Calculated properties

the Si₂CGe(010) surface in Cm, #8 (thickness t = 6.6 Å) was studied in DFT-r2SCAN, where its electron affinity equals 4.44 eV.
Within MS-PBEl, Sc₂AlN in P6₃/mmc, #194 is found to have a heat of formation of -1.11 eV atom⁻¹.
A neutral vacancy on the F sublattice (VF) in Cs₂NaAlF₆ in Fm-3m, #225 (40-atom supercell, elemental reference states) was studied in DFT-PBEsol, where its defect formation enthalpy ΔH_f equals 6.56 eV.
Within DFT-HSE06, Rh at the vanadium position (Rh(V)) in high-pressure delta-V₂O₅ (1 in every 8 substituted) (remark: doubtful: it includes the strain energy of another functional's geometry) is found to have a substitution energy E_sub of 7.12 eV.
A neutral vacancy on the As sublattice (VAs) (site 3 of 5) in Ga₂Al₆As₅Sb₃ in Cm, #8 (32-atom supercell) was studied in DFT-HSE06, where its calculated energy gap between occupied and unoccupied states equals 0.000 eV.
Within DFT-HSE06, a neutral O interstitial (Oᵢ) in Ca₂MnSnSe₄ in P2/m, #10 (32-atom supercell, elemental reference states) is found to have a defect formation enthalpy ΔH_f of -0.65 eV.
Neutral antisite Y on the Ir sublattice (YIr) in Y₂IrIn in P4/mmm, #123 (32-atom supercell, elemental reference states) was studied in r²SCAN+SOC (remark: doubtful: it includes the strain energy of another functional's geometry), where its defect formation enthalpy ΔH_f equals 2.60 eV.
The (010) surface of BaCu2P4 in Fddd (10.0 Å film) was studied in r²SCAN+SOC, where its N(E) within ~0.2 eV of E_F equals 0.147 states/eV per atom.
Within optB86b-vdW, YTaAl in P4/nmm is found to have a N(E) within ~0.2 eV of E_F of 0.828 states/eV per atom.
Within PBEsol+DMFT, Mg₃RhGa₂ in Immm, #71 is found to have a largest long-lived d-shell local moment in the paramagnetic state of 0.069 μB, an instantaneous d-shell moment (maximum over sites) of 1.048 μB and a quasiparticle mass enhancement 1/Z of 1.042.
A neutral vacancy on the Mg sublattice (VMg) (next to 6 Mg and 6 Sc) in Mg₅Sc₄ in I4/mmm, #139 (Sc-rich limit, 27-atom supercell) was studied in r²SCAN+rVV10, where its defect formation enthalpy ΔH_f equals 1.55 eV.
Within DFT-r2SCAN, the BaNiGe(010) surface in Pnma, #62 (thickness t = 4.2 Å) is found to have an electron affinity of 2.24 eV.
Neutral antisite Sc on the Y sublattice (ScY) in Y₂ScNiCu₂Al₃ in Amm2, #38 (36-atom supercell, elemental reference states) was studied in SevenNet-0 (machine-learned potential), where its defect formation enthalpy ΔH_f equals -0.08 eV.
Within PBEsol+D3, an ultrathin sheet of SnAs in R3m, #160 (1-layer) (remark: doubtful: it includes the strain energy of another functional's geometry) is found to have a heat of formation of 0.09 eV atom⁻¹.
Zr2TiTe6 in C2/m was studied in r²SCAN+rVV10, where its volume per atom equals 29.8 Å³/atom.
Al at the Zn position (AlZn) in Rh₂NiZn₄ in I4/mmm, #139 (1 in every 16 substituted) was studied in DFT-r2SCAN, where its substitution energy E_sub equals -1.04 eV.